{"compound": "tetragonal AgIn3P2Te2(114) slab", "space_group": "P-4m2", "system": "In termination above PTe, from the bulk band edges", "method": "r2SCAN+rVV10", "conduction band minimum below the vacuum level [eV]": 4.65}
{"compound": "orthorhombic IOF3(010) slab", "space_group": "P212121", "system": "F termination above F, I and O, from the bulk band edges", "method": "HSE06", "conduction band minimum below the vacuum level [eV]": 4.10}
{"compound": "monoclinic ordered AgGaTe0.5S1.5(001) slab", "space_group": "C2", "system": "S termination above Ga, from the bulk band edges", "method": "HSE06", "conduction band minimum below the vacuum level [eV]": 4.51}
{"compound": "Ba2MgUO6", "space_group": "Fm-3m", "system": "(110) surface, ending in half a plane of O over Ba2MgUO2, from the bulk band edges", "method": "HSE06", "conduction band minimum below the vacuum level [eV]": 3.07}
{"compound": "double perovskite Ba2MgTeO6(100) slab", "system": "O termination above 2 Ba, from the bulk band edges", "method": "HSE06", "conduction band minimum below the vacuum level [eV]": 0.95}
{"compound": "tetragonal BaMg2F6(100) slab", "space_group": "P4/mmm", "system": "half a plane of BaF2 termination above Mg2F4, from the bulk band edges", "method": "HSE06", "conduction band minimum below the vacuum level [eV]": -0.45}
{"compound": "orthorhombic Sr2CdAs2(010) slab", "space_group": "Cmc21", "system": "Sr termination above As and Cd, from the bulk band edges", "method": "r2SCAN+rVV10", "conduction band minimum below the vacuum level [eV]": 2.26}
{"compound": "green phase BaY2CuO5(100) slab", "system": "YO2 termination above BaO, from the bulk band edges", "method": "r2SCAN", "conduction band minimum below the vacuum level [eV]": 2.39}
{"compound": "rhombohedral CdGa4Sb4Se(01-120) slab", "space_group": "R3m", "system": "Se termination above CdGa4Sb4, from the bulk band edges", "method": "r2SCAN+rVV10", "conduction band minimum below the vacuum level [eV]": 4.26}
{"compound": "TiVO3", "space_group": "R-3", "system": "(0001) surface, ending in V over 3 O, from the bulk band edges", "method": "HSE06", "conduction band minimum below the vacuum level [eV]": 1.97}
{"compound": "orthorhombic Sr2Si", "space_group": "Pnma", "system": "(100) surface, ending in Sr over Sr and 2 Si, from the bulk band edges", "method": "HSE06", "conduction band minimum below the vacuum level [eV]": 1.53}
{"compound": "monoclinic C12H8FeN10(20-1) slab", "space_group": "C2/m", "system": "H termination above H (out of NH), C, C (out of CH), H, half a plane of C, C, H (out of CH), N, N, N (out of NH), 2 C, 2 N and Fe, from the bulk band edges", "method": "r2SCAN+rVV10", "conduction band minimum below the vacuum level [eV]": 1.66}
{"compound": "trigonal ordered Cd0.5Zn0.5Te(10-10) slab", "space_group": "P3m1", "system": "CdTe termination above ZnTe, from the bulk band edges", "method": "HSE06", "conduction band minimum below the vacuum level [eV]": 3.83}
{"compound": "orthorhombic PbS(111) slab", "space_group": "Cmcm", "system": "PbS termination above PbS, from the bulk band edges", "experiment": "PbS (Fm-3m): electron affinity 4.6 eV (300 K)", "method": "HSE06", "conduction band minimum below the vacuum level [eV]": 3.50}
{"compound": "rhombohedral K2SrNb6Cl18(10-11) slab", "space_group": "R-3", "system": "Cl termination above 2 Cl, from the bulk band edges", "method": "r2SCAN", "conduction band minimum below the vacuum level [eV]": 4.00}
{"compound": "3R-NbS2(0001) slab", "system": "S termination above Nb, from the bulk band edges", "method": "r2SCAN+rVV10", "conduction band minimum below the vacuum level [eV]": 6.06}
{"compound": "Sr2SnO4", "space_group": "P42/ncm", "system": "(110) surface, ending in Sr2SnO4 over O, from the bulk band edges", "method": "HSE06", "conduction band minimum below the vacuum level [eV]": 1.06}
{"compound": "β-RuP4(11-2) slab", "system": "P termination above P, 2 P, P, P and 3 Ru, from the bulk band edges", "method": "r2SCAN", "conduction band minimum below the vacuum level [eV]": 4.43}
{"compound": "rhombohedral LiNO3(10-11) slab", "space_group": "R-3c", "system": "half a plane of LiO2 termination above NO, from the bulk band edges", "method": "r2SCAN", "conduction band minimum below the vacuum level [eV]": 3.74}
{"compound": "monoclinic YSnF7(001) slab", "space_group": "P21/c", "system": "F termination above F, F (out of SnF), Sn (out of SnF) and 2 F, from the bulk band edges", "method": "r2SCAN", "conduction band minimum below the vacuum level [eV]": 5.05}
{"compound": "tetragonal MgP2(100) slab", "space_group": "P43212", "system": "2 P termination above Mg, from the bulk band edges", "method": "r2SCAN", "conduction band minimum below the vacuum level [eV]": 3.83}
{"compound": "C18H20Cu2I2N2O4S2", "space_group": "P-1", "system": "(1-11) surface, ending in half a plane of H2I2 over H, from the bulk band edges", "method": "r2SCAN+rVV10", "conduction band minimum below the vacuum level [eV]": 4.43}
{"compound": "Zn2GeSiP4", "space_group": "I-4", "system": "(110) surface, ending in ZnSiP2 over ZnGeP2, from the bulk band edges", "method": "HSE06", "conduction band minimum below the vacuum level [eV]": 3.96}
{"compound": "tetragonal CsAl(NH2)4(001) slab", "space_group": "P4/n", "system": "4 H termination above Cs, from the bulk band edges", "method": "r2SCAN+rVV10", "conduction band minimum below the vacuum level [eV]": 0.33}
{"compound": "tetragonal La2MoO5(211) slab", "space_group": "I4/m", "system": "4 O termination above MoO, from the bulk band edges", "method": "HSE06", "conduction band minimum below the vacuum level [eV]": 3.58}
{"compound": "SrB4O7", "space_group": "Pmn21", "system": "(010) surface, ending in 2 O over 2 B and SrO, from the bulk band edges", "method": "HSE06", "conduction band minimum below the vacuum level [eV]": -1.36}
{"compound": "cubic MgCr2Se4(100) slab", "space_group": "Fd-3m", "system": "half a plane of Mg termination above 2 Se, from the bulk band edges", "method": "r2SCAN", "conduction band minimum below the vacuum level [eV]": 4.64}
{"compound": "monoclinic Ba7Ir6O19(201) slab", "space_group": "C2/m", "system": "BaO termination above Ir, from the bulk band edges", "method": "HSE06", "conduction band minimum below the vacuum level [eV]": 3.39}
{"compound": "AgPtAsS2", "space_group": "Cmc21", "system": "(001) surface, ending in S over S and AgPt, from the bulk band edges", "method": "r2SCAN", "conduction band minimum below the vacuum level [eV]": 5.56}
{"compound": "Ti3Sn5S12", "space_group": "Pm", "system": "(10-1) surface, ending in Sn over S, 2 S and Sn, from the bulk band edges", "method": "HSE06", "conduction band minimum below the vacuum level [eV]": 3.70}
{"compound": "trigonal BiGeTe3(10-12) slab", "space_group": "P-31m", "system": "Te termination above Te, BiGe, Te and Te, from the bulk band edges", "method": "r2SCAN+rVV10", "conduction band minimum below the vacuum level [eV]": 4.51}
{"compound": "monoclinic Bi2(SeO3)2(SeO4)", "space_group": "C2/c", "system": "(110) surface plane, half a plane of O termination above O and Se, from the bulk band edges", "method": "HSE06", "conduction band minimum below the vacuum level [eV]": 2.93}